According to r2SCAN-D4//ωB97X-D3(BJ), the gas-phase dissociative ionization e⁻ + SnCl(OH) → Sn(OH)⁺ + Cl + 2 e⁻ (remark: not checked against measurements) has a thermochemical threshold energy at 0 K of 10.99 eV.
At the r2SCAN ΔSCF level, an O atom (of a hydroxyl; neighbours Ga at 1.94 Å (which has 6 O), Ga at 2.07 Å (5 O), Zn at 2.50 Å (5 O); H at 0.972 Å; 0.97 Å from the defect) at interstitial H (charge -1; as a hydroxyl; nearest metals Ga at 2.4 Å, Ga at 2.5 Å, Zn at 2.5 Å, Ga at 2.6 Å and In at 2.7 Å) in amorphous InGaZnO₄ cooled from the melt at 3 K/ps (remark: a learned potential made the glass; metals trap two of the electrons, and in HSE06 such forms are almost never as stable as charge +1; includes a lasting rearrangement of the glass; without the cell's charged background, about 0.2 eV higher per unit of positive charge) shows a core-level O 1s binding-energy shift (relative to its element's mean in the defect-free film) of 0.99 eV.
At the ωB97M-V/SMD//B3LYP-D4 level, HCl attack on a SiH₂(GeH₃)-GeH₃ cluster representing SiGe with Si–Ge bond rupture in aqueous medium (3 further explicit waters, etchant at 1 mol/L, its parts already together, direct path with no adduct) (remark: this method missed its lab check; in ωB97M-V/SMD it lies below a neighboring minimum, so is no barrier from that side) shows a Gibbs energy of the second transition state relative to the separated reactants (H transfer, 25 °C) of 105.7 kJ/mol.
According to HSE06 at r2SCAN's lattice, the N_O–V_O complex in alpha-alumina (space group R-3c) (charge -1, C1 symmetry, local vibrational mode: the only one) (remark: its lab check passed, but had no case like this) has a harmonic wavenumber of 929 cm-1.
At the LDA level, ZrO₂ in the polar orthorhombic Pca2_1 phase ((011) film at +3% biaxial strain, single domain, axis 1 the long one and 3 along the polarization as counted from fluorite) (remark: not checked against measurements) shows a piezoelectric constant d33,f of a clamped film (along its normal) of -3.52 pm/V.
According to DD-r2SCAN + one-dimensional multiphonon theory with HSE06 coupling, the Be_C defect in 4H-silicon carbide (on the quasi-cubic site of C, net spin 2 μB at charge +2 and 3 μB at charge +1, in a metastable form at charge +2) (remark: it has rearranged away from the named sites; one charge is never the lowest (negative U); one vibration describes it poorly; such values missed their lab check badly, and real capture can be far faster) has a direct multiphonon capture cross-section at 300 K (hole capture at charge +1) of 5.6e-17 cm².
According to r2SCAN+rVV10, Gd-doped m-Hf₀.₅Zr₀.₅O₂ (P21/c), 6.25 cat% Gd, with 1.56% compensating O vacancies (clamped to the polar phase's (111) plane at +2% biaxial strain, in its own lowest orientation, one quasi-random Hf15Zr15Gd2O63 cell) has a volume per cation site of 34.05 Å³ and a mean in-plane stress (positive if tensile) of -2.7 GPa.
At the HSE06 + one-dimensional multiphonon theory level, the Y_La defect in A-lanthanum oxide (net spin 1 μB at charge +1 and 0 μB at charge 0) (remark: the host also self-traps holes; from an extrapolated curve; such values missed their lab check badly, and real capture can be far faster) shows a direct multiphonon capture cross-section at 300 K (hole capture at charge 0) of 7.4e-16 cm², a direct multiphonon capture cross-section at 150 K (hole capture at charge 0) of 2.6e-16 cm², a direct multiphonon capture cross-section at 450 K (hole capture at charge 0) of 1.2e-15 cm², a direct multiphonon capture coefficient at 300 K (hole capture at charge 0) of 5.8e-09 cm³/s and an activation energy of the capture cross-section near 300 K (hole capture at charge 0) of 0.04 eV.
At the B3LYP-D4/C-PCM level, the aqueous cleavage of the Si-O bond of SiF3-OSiH3 (a cluster model of SiO2) by acid hydrolysis with H3O⁺ (3 further explicit waters, etchant at 1 mol/L, associative path) (remark: this method missed its lab check; probably too high, as the hydronium must stay beside the bond) shows a Gibbs energy rise at 25 °C (between the two points that set ωB97M-V's barrier) of 63.2 kJ/mol.
At the HSE06 (partly with r2SCAN force constants) + T-matrix and Boltzmann transport level, the Sc_Al defect in w-aluminum nitride (neutral, averaged over directions) (remark: the same calculation in r2SCAN missed its lab check) shows a lattice thermal conductivity at 300 K (1e17 defects/cm³) of 340 W/(m K), a lattice thermal conductivity at 300 K (1e18 defects/cm³) of 335 W/(m K), a lattice thermal conductivity at 300 K (1e19 defects/cm³) of 304 W/(m K), a lattice thermal conductivity at 300 K (1e20 defects/cm³) of 200 W/(m K) and a lattice thermal conductivity at 300 K (1e21 defects/cm³) of 84.6 W/(m K).
According to B2GP-PLYP-D3(BJ)//ωB97X-D3(BJ), gaseous SnH2(NMe2)2 (name: bis(dimethylamido)dihydridotin) (remark: not checked against measurements; the ion is at best metastable) has an adiabatic electron affinity of -0.06 eV and an anion vertical detachment energy of 1.24 eV.
According to harmonic transition-state theory on rev-vdW-DF2, the step CpTiCl3 + Al(CH₃)₂Cl → CpTiCl2 + Al(CH₃)₂Cl₂ with all species adsorbed on the Al-terminated Al₃Ti(110) facet (remark: this method missed its lab check on barriers; only an estimate, as no saddle converged) has a log10 of the backward rate constant in s⁻¹ (300 °C, per site at unit coverages) of 3.7.